r²SCAN ΔSCF on r²SCAN+rVV10 geometries predicts that a surface Ru atom (bonded to 9 Ru, and to Sn of the adsorbate; level with the adsorbate-free surface's top heavy atom; one of 2 alike) beside reacted SnCl4 (split into Sn (on Ru) and 4 × Cl (on Ru)) on bare (0001)-oriented ruthenium surface (adsorbate coverage of 0.99 per nm²) (remark: its lab check passed, but had no case like this; other products may be lower) has a core-level Ru 3d5/2 binding energy (from the Fermi level, calibrated to one measured line) of 279.46 eV, a core-level Ru 3d5/2 binding-energy shift (relative to the substrate's own line) of -0.53 eV, an initial-state part of the Ru 3d5/2 shift (relative to the substrate's own line) of -0.48 eV and a final-state (screening) part of the Ru 3d5/2 shift (relative to the substrate's own line) of -0.05 eV.